We ran DFT-r2SCAN on an In atom (bonded to 5 O at 2.07 to 2.26 Å) in InGaZnO4 in a low-density amorphous state at 5.24 g/cm³ (sample 6, generated by quenching, no defect introduced) (remark: such values missed their lab check, which had only other elements; a learned potential made the glass) and found that its quadrupole coupling C_Q of ¹¹⁵In is 93 MHz and its field-gradient asymmetry η is 0.29.
We ran DFT-r2SCAN on an In atom (bonded to 5 O; 3.93 Å from the defect) at an O vacancy holding one H (charge -1; as H on metal; the missing O was bonded to 2 In and 2 Zn; nearest metals Zn at 1.8 Å, Zn at 1.9 Å, In at 2.1 Å, In at 2.5 Å and Zn at 3.6 Å) in amorphous In-Ga-Zn oxide (In:Ga:Zn = 4:2:3) (remark: such values missed their lab check, which had only other elements; a learned potential made the glass; it may ionize in a larger cell; metals trap two of the electrons, and in HSE06 such forms are almost never as stable as charge +1) and found that its quadrupole coupling C_Q of ¹¹⁵In is 190 MHz and its field-gradient asymmetry η is 0.88.